Computed values

Calculations on a neutral Y self-interstitial in beta-yttrium pyrosilicate (33 atoms per supercell) with r2SCAN+D3(BJ) yield a total magnetic moment per cell of 1 μB and a largest single-site spin moment (m_max) of 0.064 μB. With vdW-DF, we obtain for a Si-for-B substitution in alpha-lithium nitridoborate (site fraction 1/4) a total magnetic moment per cell of 1 μB and a largest single-site spin moment (m_max) of 0.344 μB. Calculations on S substituting for N (site 3 of 4) in alpha-Si3N4 [P31c] (1 in 16) with PBEsol yield a total magnetic moment per cell of 1 μB and a largest single-site spin moment (m_max) of 0.170 μB. With r2SCAN, we obtain for a neutral N self-interstitial in ordered Sc0.25Ga0.25Al0.5N [Pm] (32 atoms per supercell) a total magnetic moment per cell of 1 μB and a largest single-site spin moment (m_max) of 0.209 μB. With PBE0, we obtain for a Si-for-N substitution (next to 1 B) in Ca3BN3 [P4/mmm] (site fraction 1/12) (remark: doubtful: the k-mesh, or the interpolation on it, may be too coarse) a total magnetic moment per cell of 0.000 μB and a largest single-site spin moment (m_max) of 0.000 μB. Calculations on the neutral Ag vacancy in LaAgF4 [R-3m] (24 atoms per supercell) with PBE (remark: doubtful) yield a total magnetic moment per cell of 1 μB and a largest single-site spin moment (m_max) of 0.219 μB. Calculations on N substituting for S (site 2 of 4) in SnPtS4 [P3m1] (25% N) with LDA (remark: doubtful) yield a total magnetic moment per cell of 0.354 μB and a largest single-site spin moment (m_max) of 0.121 μB. With LDA+U, we obtain for a Ni-for-Al substitution in rhombohedral aluminium fluoride (site fraction 1/8) a total magnetic moment per cell of 3 μB and a largest single-site spin moment (m_max) of 2.351 μB. With LDA, we obtain for a N-for-O substitution (site 2 of 2) in ScCu2InO4 [P-3m1] (with 6.25% nitrogen) (remark: doubtful) a total magnetic moment per cell of 0.979 μB and a largest single-site spin moment (m_max) of 0.178 μB. Calculations on the neutral Mg vacancy in MgGaAlO4 [Imma] (28 atoms per supercell) with PBEsol (remark: doubtful) yield a total magnetic moment per cell of 2 μB. Calculations on a N-for-O substitution (next to 1 W) in ordered W0.5Mo0.5O3 [P4mm] (with 16.7% nitrogen) with SCAN yield a total magnetic moment per cell of 1 μB and a largest single-site spin moment (m_max) of 0.501 μB. Calculations on N substituting for O (site 3 of 3) in Sr2CaTeO6 [P21/c] (8.33% N) with PBEsol yield a total magnetic moment per cell of 0.999 μB and a largest single-site spin moment (m_max) of 0.515 μB. With PBE, we obtain for a W-for-In substitution in ordered ScIn0.5Al0.5O3 [R3] (site fraction 1/4) a total magnetic moment per cell of 3.003 μB. Calculations on a Zn-for-Al substitution in barium aluminum tantalate [P4/mmm] (site fraction 1/4) with r2SCAN+D3(BJ) (remark: doubtful) yield a total magnetic moment per cell of 1 μB and a largest single-site spin moment (m_max) of 0.159 μB. With LDA, we obtain for the neutral Te vacancy (next to 4 Mg) in Mg3MnTe4 [P-4m2] (32 atoms per supercell) a total magnetic moment per cell of 0.000 μB and a largest single-site spin moment (m_max) of 4.447 μB. Calculations on the neutral Ba vacancy in rock salt barium monoxide [Fm-3m] (32 atoms per supercell) with PBE+D3(BJ) yield a total magnetic moment per cell of 2 μB and a largest single-site spin moment (m_max) of 0.260 μB.